Simulation summary

* monoclinic hafnium(IV) oxide, pair made of a Sc atom occupying a Hf lattice site and a F atom occupying an O lattice site (Sc(Hf)–F(O)), charge +1, spin 1/2, on the O site with 3 Hf at a mean 2.08 Å, about C1 symmetry, nucleus: O with 3 Hf at 2.04 to 2.15 Å, 2.71 Å from the atom with the most spin: HSE06 ¹⁷O principal hyperfine coupling constant (smallest in magnitude) 0.70 MHz, intermediate-magnitude principal value of the ¹⁷O hyperfine tensor 0.88 MHz, principal component of A(¹⁷O) with the largest absolute value -26.5 MHz, core spin-polarisation contribution to A_iso(¹⁷O) 7.62 MHz